Calculated properties

We ran HSE06-D3(BJ)//r²SCAN+rVV10 with a ωB97M-V cluster correction on the etch step (*Si)3CH + HCl(g) → (*Si)3CCl + H2(g) (HCl replacing H) on hydrogen-terminated 4H-SiC(000-1) with one C-H bond per top-layer C atom (0.98 nm² supercell) (remark: not checked against measurements; on the hexagonally stacked one of this polytype's two terraces) and found that its energy change on adsorption of the intact reactant (negative if bound) is -0.20 eV, its energy of reaction for infinitely separated reactants and products is 0.69 eV, its adsorbed product complex energy with respect to the isolated reactants is 0.62 eV and its desorption energy E_des of the volatile product is 0.07 eV. We ran r²SCAN+rVV10 on the etch step (*N)2(*NH)SiCl + HF(g) → (*N)2SiClF + *NH2 (HF breaking the Si-N back bond (to *NH)) on Cl/NH-terminated β-Si3N4(0001) (6.0 Cl/nm², 6.0 NH/nm²) (1.50 nm² supercell) (remark: not checked against measurements) and found that its energy change on adsorption of the intact reactant (negative if bound) is -0.17 eV. We ran RPBE//r²SCAN+rVV10 on the reaction PH2C(CH3)3(g) → PHC(CH3)3* + H* (dissociative adsorption; PHC(CH3)3 goes to the Ge rest atom and H to the Ge adatom) at an adatom and the nearest rest atom (bare Ge and bare Ge) on clean germanium (111) surface with a 2×2 array of adatoms (surface cell area 1.66 nm²) (remark: not checked against measurements) and found that its energy of adsorption before reaction, with negative values for bound states is 0.19 eV and its ΔE_rxn from the separated reactants to the product is 0.03 eV. When the etch step (*O)2SiF2 + ClF3(g) → (*O)SiF3 + *OClF2 (ClF3 breaking the Si-O back bond) on a-SiO2 with F at an areal density of 4.1 × 10¹⁴ cm⁻² (Si site, starting coordination 2 F (1.56, 1.58 Å) + 2 O (1.60, 1.61 Å), rupture of the 1.61 Å bond, lateral cell area 1.45 nm²) is calculated with rev-vdW-DF2//r²SCAN+rVV10 (remark: not checked against measurements; one patch of a glass that a learned potential made; one site of one small amorphous model; the surface is metastable, as it has a lower form), the energy change on adsorption of the intact reactant (negative if bound) is -0.43 eV and the reaction energy ΔEr (product relative to isolated reactants) is -0.18 eV. When the reaction O-SiH3* + H2O → O-SiH2(OH)* + H2 (co-reactant's ligand exchange; following O-H* + SiH3(NiPr2) → O-SiH3* + HNiPr2; the grafted Si is bonded to one O of the surface) on α-Al2O3(0001) hydroxylated to 15.3 bridging OH/nm² (1.37 nm² surface cell) is calculated with rev-vdW-DF2//r²SCAN+rVV10 (remark: not checked against measurements), the energy change on reactant adsorption (adsorbed minus separated) is -0.63 eV, the energy of reaction ΔEr (reactants and products both separated) is -1.15 eV, the reaction energy ΔE from non-interacting reactants to adsorbed products, desorption not included is -1.23 eV and the E_des of the gas-phase product is 0.08 eV. When the reaction O-TiBr3* + H2O → O-TiBr2(OH)* + HBr (co-reactant's ligand exchange; following O-H* + TiBr4 → O-TiBr3* + HBr; the grafted Ti is bonded to one O and one OH of the surface) on anatase TiO2(001) surface hydroxylated with 4.7 singly coordinated (terminal) OH per nm² (surface cell area 1.28 nm²) is calculated with HSE06-D3(BJ)//r²SCAN+rVV10 (remark: not checked against measurements), the energy of adsorption before reaction, with negative values for bound states is -0.76 eV, the E_rxn (separated products vs. separated reactants) is 0.21 eV, the reaction energy for the lowest-energy site found, between separated reactants and separated products is -0.01 eV, the product-complex energy relative to the separated reactants (products adsorbed, not yet desorbed) is -0.24 eV and the desorption energy of the gas-phase product is 0.45 eV. When the etch step (*Si)(*SiH)2SiCl + HF(g) → (*Si)(*SiH)SiClF + *SiH2 (HF breaking the Si-Si chain bond) on (110) surface of silicon with every outermost atom terminated by a single hydrogen atom (1.25 nm² supercell) is calculated with HSE06-D3(BJ)//r²SCAN+rVV10 with a CCSD(T) cluster correction (remark: not checked against measurements), the energy change on adsorption of the intact reactant (negative if bound) is -0.17 eV and the reaction energy ΔEr (product relative to isolated reactants) is 0.27 eV. We ran RPBE//r²SCAN+rVV10 on the ligand transfer F* + BCl3 → Cl* + BFCl2, which hands Cl to a top Hf atom (originally bonded to 6 F) on amorphous-phase HfOF2 (surface unit cell of 1.39 nm²) (remark: not checked against measurements; one site of one small amorphous model) and found that its energy of adsorption before the reaction step (negative if bound) is 0.64 eV, its reaction energy at infinite separation of both reactants and products is -0.24 eV, its final-state energy before desorption, relative to the separated reactants is -0.01 eV and its desorption energy of the volatile product is -0.23 eV. We ran r²SCAN+rVV10 on the etch step (*Si)Si(OH)3 + H2O(g) → *SiH + Si(OH)4(g) (H2O breaking the last Si-Si back bond; once the site has reacted with 2 H2O) on Si0.5Ge0.5(100)-(2×1), with one H on each dimer atom (at the Si that starts bonded to O at 1.63, O at 1.64, O at 1.64 and Si at 2.35 Å, whose 2.35 Å bond breaks, 1.22 nm² cell) (remark: not checked against measurements; one random arrangement of the alloy) and found that its energy change on adsorption of the intact reactant (negative if bound) is -0.45 eV. We ran RPBE//r²SCAN+rVV10 on the reaction O-H* + InMe3 → O-InMe2* + CH4 (first ligand exchange) on monoclinic HfO2(-111), hydroxylated with 2.3 nm⁻² terminal OH, 2.3 nm⁻² bridging OH and 2.3 nm⁻² H2O (surface cell area 1.31 nm²) (remark: not checked against measurements; other bonds change too) and found that its energy of adsorption before reaction, with negative values for bound states is 0.33 eV. We ran HSE06-D3(BJ)//r²SCAN+rVV10 on the reaction O-H* + Zn(iPr)2 → O-Zn(iPr)* + C3H8 (first ligand exchange) on hydroxylated wurtzite ZnO(0001), with 5.6 bridging OH per nm² (1.08 nm² cell) (remark: not checked against measurements; the polar slab has an unscreened field) and found that its energy of adsorption before reaction, with negative values for bound states is -1.39 eV, its E_rxn (separated products vs. separated reactants) is -1.71 eV, its product-complex energy relative to the separated reactants (products adsorbed, not yet desorbed) is -2.17 eV and its desorption energy of the gas-phase product is 0.46 eV. We ran HSE06-D3(BJ)//r²SCAN+rVV10 on the reaction Ga(CH3)3(g) + H* → Ga(CH3)2* + CH4(g) (exchange with a surface group; the molecule's C atom bonds to the surface group's H atom, and the rest of the molecule stays on the surface) at a surface In atom on H/InN(0001) (0.75 ML H coverage, 1.30 nm² surface cell) (remark: not checked against measurements) and found that its energy of adsorption before reaction, with negative values for bound states is -1.16 eV, its E_rxn (separated products vs. separated reactants) is -1.69 eV, its product-complex energy relative to the separated reactants (products adsorbed, not yet desorbed) is -1.84 eV and its desorption energy of the gas-phase product is 0.15 eV. We ran ωB97M-V//r²SCAN+rVV10 on the reaction GeH2(g) + H* → GeH3* (insertion in a surface bond) at a surface Sn atom next to Ge on H-covered Ge(001)-2×1 (2.56 nm² cell) (remark: not checked against measurements) and found that its energy of adsorption before reaction, with negative values for bound states is -0.86 eV and its ΔE_rxn from the separated reactants to the product is -2.23 eV. We ran r²SCAN+rVV10 on the reaction NH2* + HCOOH → O2CH* + NH3 (surface group's replacement) on NH2/H-terminated GaN(10-10) (one NH2 per surface Ga, one H per surface N) (0.99 nm² surface cell) (remark: not checked against measurements) and found that its energy change on reactant adsorption (adsorbed minus separated) is -0.53 eV, its energy of reaction ΔEr (reactants and products both separated) is -0.60 eV, its net energy change from isolated reactants to isolated products at the most favorable site examined is -0.78 eV, its reaction energy ΔE from non-interacting reactants to adsorbed products, desorption not included is -1.05 eV and its E_des of the gas-phase product is 0.46 eV. When the etch step (*C)3CH + HF(g) → (*C)2CHF + *CH (HF breaking the C-C back bond) on diamond(111), with one H on each top C atom (0.88 nm² cell) is calculated with HSE06-D3(BJ)//r²SCAN+rVV10 (remark: not checked against measurements), the energy change on adsorption of the intact reactant (negative if bound) is -0.11 eV and the reaction energy ΔEr (product relative to isolated reactants) is 5.06 eV. When the ligand transfer F* + Al(C2H5)3 → C2H5* + AlF(C2H5)2, which hands C2H5 to a top Hf atom (originally bonded to 6 F) on amorphous-phase HfF4 (surface unit cell of 1.39 nm²) is calculated with r²SCAN+rVV10 (remark: not checked against measurements; one site of one small amorphous model), the energy of adsorption before the reaction step (negative if bound) is -1.52 eV, the reaction energy at infinite separation of both reactants and products is 0.15 eV, the final-state energy before desorption, relative to the separated reactants is -1.88 eV and the desorption energy of the volatile product is 2.04 eV. We ran HSE06-D3(BJ)//r²SCAN+rVV10 on the reaction GeH4(g) → GeH3* + H* (dissociative adsorption; GeH3 goes to the N atom and H to the Al atom) at two bonded surface atoms (bare Al and bare N) on clean AlN(10-10) (1.23 nm² cell) (remark: not checked against measurements) and found that its energy of adsorption before reaction, with negative values for bound states is -0.68 eV, its ΔE_rxn from the separated reactants to the product is -2.25 eV and its energy of reaction from isolated reactants to product, at the best site identified is -2.53 eV.